Computed values

one N2 molecule on freestanding N-doped porous graphene (pore of one missing six-atom ring, 6 substitutional N atoms at the rim), at the transition state for permeation by r²SCAN+rVV10 (remark: within the noise) => imaginary wavenumber along the reaction path (frozen sheet) 93 1/cm